Computed values

According to DFT-r2SCAN, ZnTe2O5 (Pbcn, No. 60) has a B/G of 2.21, a v_l of 4.47 km s⁻¹, a shear wave velocity of 2.38 km s⁻¹, a Debye sound velocity v_D of 2.66 km s⁻¹, a Θ_D of 323 K and a minimum lattice thermal conductivity κ_min of 0.86 W/m·K.
At the DFT-r2SCAN level, α-B (R-3m, No. 166) shows a B/G of 1.02, a v_l of 14.1 km s⁻¹, a shear wave velocity of 9.20 km s⁻¹, a Debye sound velocity v_D of 10.1 km s⁻¹, a Θ_D of 1553 K and a minimum lattice thermal conductivity κ_min of 4.8 W/m·K. As measured, B (phase not stated) has a longitudinal speed of sound of 14.2 km/s (ceramic, ultrasonic velocity), a transverse speed of sound of 9 km/s and a Debye temperature of 1250 K (approximate value).
According to DFT-r2SCAN, Ga2ZnRu4Fe (P4/mmm, No. 123) (remark: metallic, and in good metals electrons carry most of the heat) has a B/G of 2.16, a v_l of 5.93 km s⁻¹, a shear wave velocity of 3.17 km s⁻¹, a Debye sound velocity v_D of 3.54 km s⁻¹, a Θ_D of 446 K and a minimum lattice thermal conductivity κ_min of 1.2 W/m·K.
At the DFT-r2SCAN level, GaMgTm (P-62m, No. 189) (remark: metallic, and in good metals electrons carry most of the heat) shows a B/G of 1.19, a v_l of 4.61 km s⁻¹, a shear wave velocity of 2.90 km s⁻¹, a Debye sound velocity v_D of 3.19 km s⁻¹, a Θ_D of 341 K and a minimum lattice thermal conductivity κ_min of 0.75 W/m·K.